DFT results

| crystal | system | method | remark | energy of the molecule beside the bond before it reacts (relative to the free gas and the empty glass) [eV] |
|---|---|---|---|---|
| Nb2O5 (amorphous) | reaction Nb-O + H2 → Nb-H + H-O of one molecule with one Nb-O bond, for one representative 1.86 Å Nb–O bond, attacked Nb coordinated by 6 O, leaving O by 2 Nb, Nb–O–Nb angle 145° | r2SCAN on r2SCAN+rVV10 geometries | not checked against measurements; a learned potential made the glass; the search is unsure in glasses with a metal | 0.20 |
| amorphous La2Si2O7 | reaction La-O + H2 → La-H + H-O of one molecule with one La-O bond, at one 2.36 Å bond picked for a low transition state and for a low product, with the attacked La bonded to 7 O, and the leaving O to 3 La at angles of 109° and 110° to the bond | rev-vdW-DF2 on r2SCAN+rVV10 geometries | not checked against measurements; a learned potential made the glass; the search is unsure in glasses with a metal | 0.08 |
| hydrogenated amorphous silicon, with 10% H (modelled as H12Si108) | reaction Si-H + H2S → Si-SH + H2 of one molecule with one Si-H bond, at one 1.49 Å bond picked as typical, with the attacked Si bonded to 1 H and 3 Si, and the leaving H to 1 Si | PBE0-D3(BJ) on r2SCAN+rVV10 geometries | not checked against measurements; a learned potential made the glass; other bonds change too; some cells of the glass have a lower form | 1.11 |
| fluorosilicate glass (SiOF) with 7% F (modelled as Si36F8O68) | reaction Si-O + HBr → Si-Br + H-O of one molecule with one Si-O bond, at one 1.62 Å bond picked as typical, with the attacked Si bonded to 4 O, and the leaving O to 2 Si at an angle of 150° to the bond | PBE0-D3(BJ) on r2SCAN+rVV10 geometries | not checked against measurements; the glass is a bond-switching model | -0.09 |